Calculated properties

Sr2BiTaO6 in Fm-3m was studied in PBEsol, where its formation energy per atom equals -2.49 eV atom⁻¹.